Calculated properties

WAu in #221 by r2SCAN meta-GGA -> electronic DOS in a window of about ±0.2 eV centered on the Fermi energy 1.188 states/eV per atom, mean carrier speed at the Fermi energy 3.828 10⁵ m/s
SrLa3Te4 in Cmmm by r2SCAN meta-GGA -> electronic DOS in a window of about ±0.2 eV centered on the Fermi energy 0.582 states/eV per atom
BaAg2As2 in #139, +0.8% [001] uniaxial strain by optB88-vdW -> electronic DOS in a window of about ±0.2 eV centered on the Fermi energy 0.404 states/eV per atom, energy difference ΔE with respect to the unstrained lattice 0.219 meV/atom, uniaxial stress σ (positive in tension) 0.332 GPa
TiSi2-type TiGe2 by DFT-LDA -> electronic DOS in a window of about ±0.2 eV centered on the Fermi energy 0.368 states/eV per atom